First-principles data

According to DFT-HSE06, a neutral Ru-on-Si antisite (next to 3 Ru and 6 Ta) in TaRuSi (P21/m) (36-atom cell) has a density of states within about 0.4 eV of the Fermi energy of 0.461 states/eV per atom.
At the DFT-HSE06 level, neutral antimony on the indium site (SbIn) (next to 1 As, 2 P and 1 Sb) in AsIn8P6Sb (Amm2) (32-atom supercell, referenced to the pure elements) (remark: doubtful: it includes the strain energy of another functional's geometry) shows a formation energy E_f of 2.31 eV.